DFT results

Q: What does r²SCAN+rVV10 give for TiI4 adsorbed on a full inhibitor layer of (dimethylamino)trimethylsilane (bound by SiMe3(NMe2) + H* → SiC3H9* + C2H7N; 2.8 per nm²), less one molecule per cell, on a-SiO2 (4.1 OH/nm²) (1.45 nm² cell) (remark: one patch of a glass that a learned potential made; the slab has a lower form)?
A: The shortest adsorbate–surface I–Si distance (I of the adsorbate, Si of the surface) is 3.94 Å, the vertical distance of the precursor's Ti above the undisturbed layer's highest heavy atom is 1.5 Å and the adsorbate net charge from Bader analysis is 0.05 e.

Q: What does optB88-vdW//r²SCAN+rVV10 give for the reaction [C8H17O3P]H* + HfCp(NMe2)3 → [C8H17O3P]Hf(C5H5)(NMe2)2* + HNMe2 (HfCp(NMe2)3 = (cyclopentadienyl)tris(dimethylamido)hafnium) at a full inhibitor layer of octylphosphonic acid (bound by OctPO3H2 + NH2* → PC8H18O3* + NH3; 4.3 per nm²), less one molecule per cell, on amorphous Si3N4 with 4.3 NH2 and 4.3 NH per nm² (1.16 nm² cell) (remark: not checked against measurements; its edge-sharing tetrahedra may be unusually reactive; one patch of a glass that a learned potential made; the reference layer relaxed to a lower form; the slab has a lower form)?
A: The energy of the transition state with respect to the separated reactants is 0.75 eV, the Ea from the adsorbed state is 1.72 eV, the reaction energy from the separated reactants to the adsorbed products is -0.91 eV and the reaction energy from the separated reactants to the separated products is 0.06 eV.

Task: estimate the ωB97M-V//r²SCAN+rVV10 result for H2O adsorbed on a full inhibitor layer of ethanol (bound by EtOH + OH* → C2H5O* + H2O; 4.7 per nm²) on a-Ta2O5 (4.7 OH/nm²) (1.27 nm² cell) (remark: r2SCAN+rVV10 missed its lab check on layers' densities and losses; one patch of a glass that a learned potential made; the slab has a lower form).
Answer: adsorption energy of the intact molecule, negative when bound -0.67 eV

Q: What does transition-state theory on rev-vdW-DF2//r²SCAN+rVV10 give for H2 adsorbed on a full inhibitor layer of butanethiol (bound by BuSH + OH* → C4H9S* + H2O; 4.1 per nm²) on amorphous MoO3 with 4.1 OH/nm² (model of the native oxide on Mo) (1.46 nm² cell) (remark: r2SCAN+rVV10 missed its lab check on layers' densities and losses; one patch of a glass that a learned potential made)?
A: The log10 of the molecular desorption rate constant in s⁻¹ at 350 °C is 13.0 and the log10 of the molecular desorption rate constant in s⁻¹ at 450 °C is 12.9.

Task: estimate the r²SCAN+rVV10 result for tricarbonyl(cycloheptatriene)molybdenum adsorbed on wurtzite CoO(0001) with 5.7 bridging OH per nm² (a model of cobalt's native oxide) (1.40 nm² cell) (remark: includes a rearrangement of the surface; the adsorbed molecule has a nearly broken bond).
Answer: supercell dipole moment change due to adsorption, positive when the positive end points to the vacuum 0.07 e Å, shift in the adsorption energy due to zero-point vibrations -0.01 eV and entropy change upon adsorption within the harmonic approximation, T = 250 °C, p = 1 bar -186 J/(mol K)

Q: What does transition-state theory on rev-vdW-DF2//r²SCAN+rVV10 give for the reaction Hf(NMe2)4 → Hf(NMe2)3* + NMe2* (Hf(NMe2)4 = tetrakis(dimethylamido)hafnium) at a full inhibitor layer of 1-hexene (bound by BuCHCH2 → C6H11* + ½ H2; 3.4 per nm²) on bare W(110) surface (1.48 nm² cell, gas at 10 Pa) (remark: not checked against measurements; from a constrained structure, not a true saddle; the final products' energy is unknown; with estimated vibrations)?
A: The log10 of the site-normalized net reaction rate in s⁻¹ at 150 °C, with competing channels neglected is -44.5, the log10 of the site-normalized net reaction rate in s⁻¹ at 250 °C, with competing channels neglected is -37.3 and the log10 of the site-normalized net reaction rate in s⁻¹ at 350 °C, with competing channels neglected is -32.5.

Q: What does transition-state theory on optB88-vdW//r²SCAN+rVV10 give for the reaction CoCp2 → Co(C5H5)* + C5H5* (CoCp2 = bis(cyclopentadienyl)cobalt) at a full inhibitor layer of butanethiol (bound by BuSH → C4H9S* + ½ H2; 5.7 per nm²) on bare Ru(0001) surface (1.57 nm² cell, gas at 10 Pa) (remark: not checked against measurements; from a constrained structure, not a true saddle; the inhibitors move aside, over an unknown barrier; with estimated vibrations)?
A: The lg(k/s⁻¹) for the reaction starting from the adsorbed state, 250 °C is -36.2.

Task: estimate the rev-vdW-DF2//r²SCAN+rVV10 result for the reaction Ru(PhEt)(Et-chd) → Ru(Et-chd)* + PhEt* (Ru(PhEt)(Et-chd) = (1-ethyl-1,4-cyclohexadiene)(ethylbenzene)ruthenium) at a full inhibitor layer of butanethiol (bound by BuSH → C4H9S* + ½ H2; 6.1 per nm²), less one molecule per cell, on bare Cu(111) surface (1.48 nm² cell) (remark: not checked against measurements; a surface atom is drawn up, over an unknown barrier; from a constrained structure, not a true saddle; the inhibitors move aside, over an unknown barrier).
Answer: energy of the transition state with respect to the separated reactants 2.77 eV, Ea from the adsorbed state 3.37 eV and inhibitor-induced shift in transition-state energy (inhibited minus uninhibited surface, each at its best site) 2.80 eV

Q: What does transition-state theory on rev-vdW-DF2//r²SCAN+rVV10 give for the reaction O-H* + Ru(EtCp)(dmpd) → O-Ru(dmpd)* + EtCpH (Ru(EtCp)(dmpd) = (2,4-dimethylpentadienyl)(ethylcyclopentadienyl)ruthenium) on amorphous Al2O3 with 7.2 OH per nm² (1.11 nm² cell, gas at 10 Pa) (remark: this method missed its lab check on sticking probabilities; crowded by its periodic images; one patch of a glass that a learned potential made; the slab has a lower form)?
A: The log10 of the site-normalized net reaction rate in s⁻¹ at 150 °C, with competing channels neglected is -13.1, the log10 of the site-normalized net reaction rate in s⁻¹ at 250 °C, with competing channels neglected is -9.8, the log10 of the site-normalized net reaction rate in s⁻¹ at 350 °C, with competing channels neglected is -7.6 and the log10 of the site-normalized net reaction rate in s⁻¹ at 450 °C, with competing channels neglected is -6.2.

Task: estimate the transition-state theory on r²SCAN+rVV10 result for the reaction LaCp3 → La(C5H5)2* + C5H5* (LaCp3 = tris(cyclopentadienyl)lanthanum) at a full inhibitor layer of aniline (bound by aniline → C6H6N* + ½ H2; 4.5 per nm²), less one molecule per cell, on clean TiN (100) facet (1.78 nm² cell, gas at 10 Pa) (remark: not checked against measurements; from a constrained structure, not a true saddle; its electronic state is in doubt; the final products' energy is unknown; the inhibitors move aside, over an unknown barrier; with estimated vibrations).
Answer: log10 of the site-normalized net reaction rate in s⁻¹ at 150 °C, with competing channels neglected -50.9, log10 of the site-normalized net reaction rate in s⁻¹ at 250 °C, with competing channels neglected -41.4 and log10 of the site-normalized net reaction rate in s⁻¹ at 350 °C, with competing channels neglected -34.9

Q: What does rev-vdW-DF2//r²SCAN+rVV10 give for the reaction Ru(dmbd)(CO)3 → RuC9H10O3* (in which the surface's O-H bond parts; Ru(dmbd)(CO)3 = tricarbonyl(2,3-dimethylbutadiene)ruthenium) on hydroxylated monoclinic HfO2(-111), with 2.3 terminal OH and 2.3 bridging OH per nm² (1.31 nm² cell) (remark: not checked against measurements)?
A: The reaction energy from the separated reactants to the adsorbed products is -0.66 eV.

Task: estimate the optB88-vdW//r²SCAN+rVV10 result for the reaction [C4H9S]* + MoCl5 → Cl* + [C4H9S]MoCl4 at a full inhibitor layer of butanethiol (bound by BuSH → C4H9S* + ½ H2; 7.0 per nm²) on bare Rh(111) (0.99 nm² cell) (remark: not checked against measurements; a surface atom is drawn up, over an unknown barrier; an inhibitor lifts off the surface, over an unknown barrier; from a constrained structure, not a true saddle; its electronic state is in doubt; r2SCAN+rVV10's magnetism here may be an artefact; the adsorbed precursor is ionized, so this holds only at about one per cell).
Answer: Ea from the adsorbed state 3.68 eV